DFT results

r²SCAN gives Co4H (space group Pm-3m) a net magnetization of 1.38 μB per atom.
r²SCAN predicts that Ru4SrSb12 (space group Im-3) has a ΔE_f of -0.36 eV atom⁻¹.
r2SCANh predicts that Pd2ClF3 (space group Pmn21) has a maximum local moment m_max of 1.42 Bohr magnetons and a J_s of 0.00 T.
r2SCAN+U gives NiCdO2 (space group R-3m) a volume of 11.0 A^3/atom.
r²SCAN predicts that Ti2SrO4 (space group Cmcm) has a density ρ of 5.14 g/cm³, an energy above the convex hull of competing phases of 112 meV atom⁻¹ and an atomisation energy per atom of 6.37 eV atom⁻¹.
GGA-PBE gives Ba3I5Cl (space group P21/m) a density ρ of 2.75 g/cm³, an energy above the convex hull of competing phases of 42 meV atom⁻¹ and an atomisation energy per atom of 3.44 eV atom⁻¹.
DD-r2SCANH gives BeCO3 (space group Ama2) a DD-r²SCANH direct–fundamental gap difference E_g,dir − E_g of 0.29 eV.
r²SCAN gives Co2ThSi2 (space group I4/mmm) a net magnetization of 0.29 μB per atom.
r2SCAN+rVV10 predicts that Mn3TiO6 (space group R3) has a ΔE_f of -2.43 eV atom⁻¹.
GGA-PBE predicts that Mn2RbS4 (space group P2/m) has a volume of 22.6 A^3/atom.
GGA-PBEsol gives Al3CdLa2 (space group R-3m) a volume of 22.5 A^3/atom.
r²SCAN predicts that TaCsCl6 (space group C2/c) (gap: HSE06, wavelength: 589, thickness: 500) has a calculated Kane energy at the minimum direct band gap of 0.00 eV.